ZrAu2 (I4/mmm) by r²SCAN -> Néel temperature TN 73 K, Weiss temperature 112 K